HSE06-D3(BJ)//r2SCAN+rVV10 with a ωB97M-V cluster correction predicts that the etch step (*Si)2(*SiH)Si(NH2) + H2O(g) → (*Si)2(*SiH)Si(OH) + NH3(g) (H2O replacing NH2) on Si(100)-(2×1), with one NH2 and one H on each dimer, and every NH2 on the same side of the row (1.18 nm² cell) (remark: not checked against measurements) has an adsorption energy of the pre-reaction complex (negative if exothermic) of -0.50 eV, an E(separated products) − E(separated reactants) of -0.41 eV, a final-state energy relative to the separated reactants (products still adsorbed) of -0.60 eV and a desorption energy E_des of the volatile product of 0.19 eV.